First-principles data

## adsorbed CHCNH₂ on Co/Si-terminated CoSi₂(110)
optB88-vdW//rev-vdW-DF2 results
remark: the same calculation in rev-vdW-DF2 missed its lab check
chemisorption or physisorption energy (negative if bound): -2.85 eV
formation energy taking CH₄(g), NH₃(g) and H₂(g) as reference states: 2.19 eV

## reaction intermediate for cleavage of the Ti–O bond in Ti(OH)₃-OTi(OH)₃ (TiO₂ cluster model) by H₃PO₄ in aqueous solution, 2 further explicit waters, etchant at 1 mol/L, a path on which the metal first binds the new group; at this point: with the bond whole and a new group other than water on the metal
ωB97M-V/SMD//B3LYP-D4 results
Wiberg bond index of the Ti–O bond to the leaving group: 0.74
IAO charge on the central Ti atom: 1.47 e
net atomic charge of the leaving O from IAO population analysis: -0.71 e

## CH₃CH₂I adsorbed on the Rh(111) surface with 1.9 preadsorbed acetylacetonate ligands per nm², 1.57 nm² cell, acac: acetylacetonate
optB88-vdW//rev-vdW-DF2 results
remark: the same calculation in rev-vdW-DF2 missed its lab check on clean surfaces
chemisorption or physisorption energy (negative if bound): -1.23 eV

## Si₀.₅Ge₀.₅(100)-(2×1) with the single dangling bond of every dimer atom passivated by H, band of the bend of GeH bonded to Ge and two Si (2 modes per cell) at the reacting site before the step Si-H* + HfCl4 → Si-HfCl3* + HCl, 1.2 nm² per periodic cell
r²SCAN+rVV10 results
remark: not checked against measurements; one random arrangement of the alloy
surface-normal component of the infrared intensity per cell: 0.3 km/mol

## rutile magnesium fluoride [P4₂/mnm], Rh atom occupying a Mg lattice site
DD-RSH-CAM results
remark: a further charge may be stable
lowest stable defect charge state: -1 e

## gas-phase dissociative electron attachment e⁻ + FeCp(OH) → Fe(OH)⁻ + Cp
CCSD(T)//ωB97X-D3(BJ) results
remark: not checked against measurements
thermodynamic threshold energy at 0 K: 2.61 eV

## amorphous oxide of Ga and Zn in the atomic ratio 2:1, Ga atom (bonded to 4 O at 1.80 to 1.90 Å) (the lower in coupling of 2 such), quenched structure 6, no defects
r²SCAN with semicore states results
remark: such values missed their lab check; a learned potential made the glass
⁷¹Ga quadrupolar coupling constant C_Q: -25.9 MHz

## isolated Mo_ad on Au(111) (biaxial tension, ε = 3%)
r²SCAN+rVV10 results
remark: not checked against measurements; the adatom is metastable, as it's lower once it enters or rearranges the surface; a lower route may have been missed; functionals disagree on its spin
E_a for exchange with a surface atom: 0.318 eV

## amorphous In-Ga-Zn oxide (In:Ga:Zn = 3:2:1), O atom (neighbours Ga at 1.80 Å (which has 4 O), Ga at 1.89 Å (3 O), Zn at 1.94 Å (4 O); 3.0 Å from the defect) at an O vacancy (charge 0; the missing O was bonded to 1 In, 1 Ga and 1 Zn; nearest metals Zn at 1.5 Å, Ga at 1.7 Å, In at 2.5 Å, In at 3.1 Å and Ga at 3.4 Å)
r²SCAN with half a core hole results
remark: such values missed their lab check; a learned potential made the glass
oxygen K-edge absorption threshold shift ΔE relative to the same atom in the absence of the defect: -0.52 eV
defect-induced shift of the same atom's O K-edge absorption centroid: -0.02 eV

## zinc blende indium phosphide, Be atom occupying an In lattice site next to antisite P on the In sublattice, charge 0, Cs symmetry, local vibrational mode: the 4th highest of 13 found about its light atoms
r²SCAN results
remark: further local modes may be missing
mode frequency (harmonic): 366 cm-1

## bare Cu(111), O atom (bonded to C, and to 3 Cu of the surface) of intact adsorbed OCH3, coverage 1.14 per nm²
RPBE ΔSCF on r²SCAN+rVV10 geometries results
binding energy of the O 1s photoemission line (zero at the Fermi level, calibrated using one measured line): 530.98 eV

## wurtzite gallium nitride [P6₃mc], Ca atom occupying a Ga lattice site next to a Sc atom occupying a Ga lattice site, charge 0, spin 1/2, about C1 symmetry, nucleus: Ga with 4 N at 1.93 to 1.95 Å, 3.36 Å from the atom with the most spin
r²SCAN on HSE06 geometries results
nuclear quadrupole coupling constant (NQCC) of gallium-69: -3.47 MHz
local spin population from Voronoi analysis: -0.002 electrons

## FeCl₂(10-14), reaction Fe* + 2 Cl* + pyridine(g) → Fe vacancy + FeCl2(py)(g) (py = pyridine) at a top Fe atom (originally bonded to 5 Cl), 1.50 nm² slab cell
RPBE//r²SCAN+rVV10 results
remark: not checked against measurements; includes a rearrangement of the surface; its electronic state is in doubt; the vacancy's form may be peculiar to r2SCAN+rVV10
net reaction energy per atom removed: -0.79 eV

## β-Ga2O3 [C2/m], W on Ga's site, charge +1, spin 1, on the Ga site with 6 O at a mean 2.00 Å, about C1 symmetry, nucleus: Ga with 6 O at 1.91 to 2.14 Å, 3.16 Å from the atom with the most spin
HSE results
nuclear quadrupole coupling constant (NQCC) of gallium-69: 12.5 MHz
η_EFG: 0.35
local spin population from Voronoi analysis: 0.009 electrons
net s-electron spin within the atom's projector augmented-wave sphere: 0.007 electrons
p contribution to the site's PAW-sphere spin magnetisation: 0.003 electrons

## Ga on As's site near the interface of HfO2 on GaAs(110), 5.2 Å into the GaAs from interface 1, the upper (110) face of GaAs against HfO2, at a site bonded to 4 Ga
HSE results
remark: one site in one model; this method missed its lab check
A_iso(69Ga) of the atom with the highest spin population, q = +1: -117.8 MHz

## Ga on Si's site near the interface of pseudomorphic Si0.75Ge0.25 on Si(001), 2.1 Å into the Si0.75Ge0.25 from interface 1, at a site bonded to 4 Si, Fermi level at the VBM of Si0.75Ge0.25, against α-Ga and Si
HISS results
remark: one site in one model; a hybrid's energy for a metal is a doubtful reference; not checked against measurements
formation energy for a defect charge of -1: 0.98 eV

## cristobalite-like germanium diselenide [I-42d], La atom occupying a Ge lattice site, under the most favourable growth conditions for the dopant, Δμ_La = -5.53 eV and Δμ_Ge = -0.32 eV relative to the elemental phases
r²SCAN+rVV10 with HSE06 band edges results
remark: not converged with the cell's size; not checked against measurements
ΔE_f(q = +1) with the Fermi energy at the VBM: 1.96 eV

## amorphous oxide of In and Ga in the atomic ratio 1:2, O atom (neighbours Ga at 1.93 Å (which has 4 O), Ga at 1.96 Å (3 O), Ga at 2.05 Å (4 O), In at 2.31 Å (5 O); 3.44 Å from the defect) at an O vacancy holding one H (charge 0; as H on metal; the missing O was bonded to 2 In and 2 Ga; nearest metals Ga at 1.7 Å, Ga at 2.3 Å, In at 2.4 Å, In at 2.6 Å and Ga at 3.6 Å)
HSE06 on r²SCAN geometries results
remark: not checked against measurements; a learned potential made the glass; it may ionize in a larger cell; this form is never the stable one in HSE06
contact hyperfine parameter for O-17: -96.0 MHz
principal value of A(¹⁷O) with the smallest magnitude: -87.0 MHz
intermediate-magnitude ¹⁷O A-tensor principal component: -87.0 MHz
principal ¹⁷O HFCC (largest in magnitude): -115 MHz

## Ru at the Σ3 (110) twist grain boundary in bcc Mo, substituting for Mo, 1.19 solute atoms per nm²
r²SCAN results
shortest Ru-Mo contact: 2.68 Å
Bader-analysis charge state of the ruthenium solute (negative = electrons gained): -0.85 e
extra boundary-normal displacement of the grains compared with the clean boundary (positive = expansion): -0.02 Å

## initially bare W(110), after adding 7.1 Cl per nm², one impact of a neutral 25 eV Ar atom, incident along the normal, on a line that passes 1.48 Å from Cl 1.9 Å above the top and 0.57 Å from W at the top, slab at 0 K, depths below the host's highest atom, negative above it
r²SCAN molecular dynamics results
remark: one trajectory, not a mean
kinetic energy of the target slab 1.2 fs into the simulation: 0.00 eV
kinetic energy of the target slab 7.1 fs into the simulation: 0.00 eV
kinetic energy of the target slab 13 fs into the simulation: 0.01 eV
kinetic energy of the target slab 19.2 fs into the simulation: 0.23 eV
kinetic energy of the target slab 26 fs into the simulation: 2.22 eV
kinetic energy of the target slab 34.1 fs into the simulation: 6.06 eV

## the second transition state in the aqueous cleavage of the Si-N bond of Si(NH2)2(OH)-NHSiH3 (a cluster model of silicon nitride) by H3PO4, no further explicit waters, etchant at 1 mol/L, associative path; at this point: H transfer
ωB97M-V/SMD//B3LYP-D4 results
remark: the vibrations don't confirm a saddle
Wiberg bond index of the Si–N bond to the leaving group: 0.75
IAO charge on the central Si atom: 1.76 e
net atomic charge of the leaving N from IAO population analysis: -1.19 e

## 4H-SiC(0001) slab with one OH adsorbed on every first-layer Si atom, band of the bend of OH bonded to Mo and Si (the higher in wavenumber of 2 such; one mode per cell) at the reacting site after the step O-H* + MoO2Cl2 → O-MoO2Cl* + HCl, 1.0 nm² per periodic cell
r²SCAN+rVV10 results
remark: not checked against measurements; an idealized termination; the product may have lower forms
surface-normal component of the infrared intensity per cell: 260 km/mol

## the reaction Ni(CH2CHCH2)2* → Ni(CH2CHCH2)* + CH2CHCH2* on Al/Ni-terminated NiAl(110) precovered with 22.4 Ni per nm², 0.94 nm² cell
harmonic transition-state theory on optB88-vdW//rev-vdW-DF2 results
remark: the same calculation in rev-vdW-DF2 missed its lab check on clean surfaces' barriers; the surface itself rearranges; the layer rearranges into a higher form than its reference, and a lower one may exist; an adsorbed state may be short-lived; the barrier may be too high, as the path starts above the reactants' lowest state; the saddle has no imaginary mode on a rigid slab; the saddle is mainly another motion than the bond's breaking; may be too fast, as any rise to the separated fragments isn't counted
log10 of the forward rate constant in s⁻¹ at 200 °C: 7.9
log10 of the forward rate constant in s⁻¹ at 300 °C: 8.7
log10 of the forward rate constant in s⁻¹ at 400 °C: 9.2

## amorphous oxide with a metal composition of In:Ga:Zn = 3:1:1, O atom (bonded to 2 In and 1 Ga; 3.68 Å from the defect) at an O vacancy with one H 3.6 Å away (charge -1; as H on metal; the missing O was bonded to 3 In; the metals nearest to the vacant site are Ga at 1.7 Å, In at 1.7 Å, In at 2.3 Å, In at 3.1 Å and In at 3.1 Å)
HSE06 on r²SCAN geometries results
remark: such values missed their lab check; a learned potential made the glass; it may ionize in a larger cell; metals trap two of the electrons, and in HSE06 such forms are almost never as stable as charge +1
C_Q (e²qQ/h) of ¹⁷O: 5.15 MHz